tetragonal MgNi5Ga2 (space group #139)
functional: DFT (r2SCAN)
interband ε2 (0.5 eV): 63
interband ε2 (0.75 eV): 39
interband ε2 (1 eV): 26
interband ε2 (1.25 eV): 20
interband ε2 (1.5 eV): 18
interband ε2 (2 eV): 15

monoclinic Mg4Ag3Ga2 (space group #12)
functional: DFT (r2SCAN)
resistivity times mean free path along worst axis: 17.5 ×10⁻¹⁶ Ω m²

triclinic K2Sb2TeS3 (space group #1)
functional: r2SCAN+rVV10
electron mass (at 7° from a): 0.12 m_e
electron mass (at 16° from [01−1]): 1.2 m_e
electron mass (at 23° from the normal to the ab plane): 5.5 m_e

triclinic C6H7Cl2N (space group #2)
functional: hybrid DFT (HSE06)
calculated band gap: 3.77 eV

cubic ScHfRhPt (space group #216)
functional: DFT (r2SCAN)
mean interband ε2 from 800 to 2500 nm: 12

tetragonal CaPt3As (space group #129)
functional: DFT (r2SCAN)
quadrupole coupling size (As): 28.2 MHz
highest NQR line (As): 14.1 MHz

V2WAl (space group P4/mmm)
functional: DFT (r2SCAN)
states at the Fermi level: 0.72 per eV per atom

double perovskite He2CaZrF6
functional: r2SCAN+SOC
conduction spin splitting coefficient α: 0.00 eV Å

monoclinic SrRh(PO4)2 (space group #12)
functional: DFT (r2SCAN)
mean Bader charge (Sr): 1.73 e
mean Bader charge (Rh): 1.79 e
mean Bader charge (P): 3.86 e
mean Bader charge (O): -1.41 e

BaLa2O4 (space group Fd-3m)
functional: r2SCAN shifted to the HSE06 gap
refractive index at long wavelengths: 1.90
electronic permittivity: 3.60
refractive index at 589 nm: 1.94
Abbe number: 33
onset of direct absorption at 1 per μm: 5.04 eV
calculated onset above band gap: 0.20 eV

monoclinic Na3Cr3TaS8 (space group #12)
functional: hybrid DFT (HSE06)
calculated band gap: 0.21 eV

tetragonal SrRh4Si4 (space group #137)
functional: DFT (r2SCAN)
resistivity times mean free path along worst axis: 22.0 ×10⁻¹⁶ Ω m²